Crystal & Symmetry & Functional & Remark & E_f [eV/atom] \\
\hline
Sc4CSe3 & Cmmm & PBEsol & - & -1.48 \\
GaAl2BAs4 & P3m1 & r2SCAN & - & -0.28 \\
Hg1 In2 Se1 Te3 & Cm, #8 & PET-OMAD-S (machine-learned potential) & - & -0.30 \\
Hg2 Se2 Sn1 Te1 & Imm2, #44 & LDA & doubtful: it includes the strain energy of another functional's geometry & -0.16 \\
S1 Se7 V2 W2 & P3m1, #156 & HSE06 & doubtful: it includes the strain energy of another functional's geometry & -0.77 \\
Ba1 Be1 Ca1 N2 & Cmcm, #63 & r2SCAN & - & -0.92 \\
Al2 As5 Ga4 Sb1 & P3m1, #156 & PET-MAD-S 1.6 (machine-learned potential) & - & -0.41 \\
Hf1 Mo1 Se2 Te2 & P-3m1, #164 & r2SCAN+rVV10 & - & -0.81 \\
La6 N4 S1 Te1 & C2/m, #12 & PBEsol & - & -1.53 \\
SrAg2S2 & I4/mmm & r2SCAN & - & -0.97 \\
Ag1 Cd3 Nb3 Ta3 & Amm2, #38 & optPBE-vdW & - & 0.14 \\
Co1 Ga1 Ru1 Zr1 & F-43m, #216 & r2SCAN-L & - & -0.50 \\
Cu2ZnTiS2Se2 & Fmm2 & PBEsol & - & -0.66 \\
Mo3 N2 W1 & Pmm2, #25 & LAK & doubtful: it includes the strain energy of another functional's geometry & -0.27 \\
Pb5Sn3 & R3m & r2SCAN+rVV10 & - & 0.17 \\
P2 Ti1 Y1 & R-3m, #166 & rMS-RPBEl & - & -1.34 \\
S2 Se2 Te1 Zn5 & I-4m2, #119 & r2SCAN+D3(BJ) & - & -0.82 \\
Ga1 Li1 Mg1 Zn2 & I-4m2, #119 & HSE06 & - & 0.00 \\
Cu1 In1 Sn1 & R-3m, #166 & PET-MAD-S 1.6 (machine-learned potential) & - & -0.01 \\
Ag1 Pd2 Sn1 & P4/mmm, #123 & vdW-DF3-opt2 & - & -0.30 \\
Ga3 Hf1 Ti2 & P-3m1, #164 & r2SCAN+D3(BJ) & - & -0.35 \\
C2 Ga1 Sn1 V4 & P-6m2, #187 & r2SCAN & - & -0.49 \\
Ca1 La1 Mg2 & Fm-3m, #225 & HSE06 & doubtful: it includes the strain energy of another functional's geometry & -0.14 \\
Al1 Ca2 Ge4 Sn3 & Cm, #8 & r2SCAN & - & -0.23 \\